First-principles data

When a Zn atom (bonded to 4 O; 3.69 Å from the defect) at an O vacancy holding one H (charge +1; as H on metal; the missing O was bonded to 3 In and 1 Zn; nearest metals In at 2.1 Å, In at 2.1 Å, In at 2.5 Å, Zn at 2.7 Å and Ga at 3.1 Å) in amorphous InGaZnO₄ cooled from the melt at 3 K/ps is calculated with HSE06 on r2SCAN geometries (remark: such values missed their lab check; a learned potential made the glass), the C_Q(⁶⁷Zn) is 18.7 MHz.